Calculated properties

amorphous mixed oxide of indium, gallium and zinc in the atomic proportions 2:3:1, O atom (bonded to 1 In, 2 Ga and 1 Zn at 1.89 to 2.18 Å), pristine, quenched model 7 by LAK on r²SCAN geometries (remark: such values missed their lab check; a learned potential made the glass; the sign means little, as η is near 1) => quadrupole coupling C_Q of ¹⁷O 2.03 MHz
Co2Si [Pnma], antisite disorder, long-range order parameter 0.51, where 1 is ordered and 0 random, begun with parallel moments, atoms at rest, averaged over directions, two spin channels in parallel by LDA + Kubo-Greenwood on PBEsol geometries (remark: not checked against measurements; may be somewhat high, as the method gives the perfect crystal a resistivity too; spin mixing could raise it; unreliable and perhaps mostly an artifact, as the method gives even the perfect crystal a sizable resistivity; the host has few or slow carriers, so it may be off severalfold; any ferromagnetism of this host is weak, and may not be real; a cell changed shape, which a film might not allow) => residual resistivity 132 μΩ cm
C-type lanthanum oxide, N(O) defect by HSE (remark: r2SCAN misplaces the host's 4f levels; the host's gap may be too narrow; not checked against measurements) => transition level above valence band (+2/0) 1.88 eV, transition level below conduction band (+2/0) 3.07 eV, transition level above valence band (0/-1) 2.21 eV, transition level below conduction band (0/-1) 2.74 eV
cobalt disilicide [Fm3̄m], fluorite, sheared on the (110) plane in the [001] direction, all other stresses relaxed to zero by GGA-PBEsol (remark: the same calculation in r2SCAN missed its lab check; in r2SCAN an instability sets in before the peak) => ideal shear strength (first peak of the true stress) 20.1 GPa
cubic diamond (Fd-3m) with 0.781% substitution of C by Al (dopant density 1.4×10²¹ cm⁻³), neutral dopants in a periodic supercell, undoped r2SCAN lattice parameters, without SOC by HSE06 on r²SCAN geometries (remark: not checked against measurements; unreliable, as the coarse k-mesh may polarize the carriers falsely; its carriers are neither clearly free nor bound) => spin splitting of the conduction band edge (minority minus majority) 0.009 eV
zircon (ZrSiO₄), (Vac(Zr)–P(Si)) defect complex, charge 0, spin 1/2, about C1 symmetry, nucleus: Si with 4 O at 1.60 to 1.70 Å, 1.7 Å from the atom with the most spin by DD-PBE0 on HSE06 geometries (remark: this charge is never the stable one) => net spin on the atom (in its Voronoi cell) -0.004 electrons
amorphous SiO₂ slab with an areal density of 4.1 OH per nm², etch step (*O)SiF3 + HCl(g) + H2O(g) → *OH + H2O(g) + SiClF3(g) (HCl breaking the last Si-O back bond, with H2O as the proton's relay; once the site has reacted with 2 HF), initial bond lengths at one Si site: Si–F 1.56, 1.57, 1.57 Å, Si–O 1.60 Å, cell area 1.45 nm² by ωB97M-V//r²SCAN+rVV10 with a CCSD(T) cluster correction (remark: r2SCAN+rVV10 missed its lab check on barriers; one patch of a glass that a learned potential made; one site of one small amorphous model; the surface is metastable, as it has a lower form) => activation barrier (from the adsorbed state) 1.06 eV, transition-state energy (relative to the separated reactants) 0.27 eV, reverse barrier (from the adsorbed products) 0.50 eV, overall barrier (largest rise from any state to a later one, desorption included) 1.24 eV
4H-SiC [P63mc], Mg on Si's site next to Mg on Si's site, 4H polytype, charge 0, spin 2, on the hexagonal site of Si and the quasi-cubic site of Si, about C1 symmetry, nucleus: C with 3 Si at 1.84 to 1.86 Å and 1 Mg at 2.15 Å, 3.47 Å from the atom with the most spin, mean of 3 alike by r²SCAN on HSE06 geometries (remark: a state with opposed spins is lower; the ground state is unsure) => net spin on the atom (in its Voronoi cell) 0.457 electrons